Compound	Case	Functional	Remark	Core-level Zn 2p binding-energy shift (relative to its element's mean in the defect-free film) [eV]
amorphous InGaZnO4	Zn atom (neighbours O at 1.94, 1.97 and 1.98 Å; H at 1.62 Å; nearest metal Ga at 2.91 Å; 1.62 Å from the defect) at interstitial H (charge -1; as H on metal; nearest metals Zn at 1.6 Å, Ga at 1.7 Å, Zn at 3.0 Å, Zn at 3.2 Å and Ga at 3.3 Å)	r2SCAN ΔSCF	not checked against measurements; a learned potential made the glass; usually not the lowest form at this charge; without the cell's charged background, about 0.2 eV higher per unit of positive charge	-0.01